First-principles data

Task: estimate the HSE06 on r2SCAN geometries result for an O atom (bonded to 1 Ga and 2 Zn; 3.16 Å from the defect) at interstitial H (charge +1; as a hydroxyl; nearest metals Zn at 2.4 Å, Zn at 2.4 Å, In at 2.6 Å, Zn at 2.7 Å and In at 2.9 Å) in non-crystalline InGaZnO₄ formed by cooling at 3 kelvin per picosecond (remark: such values missed their lab check; a learned potential made the glass).
Answer: oxygen-17 quadrupolar coupling C_Q 5.69 MHz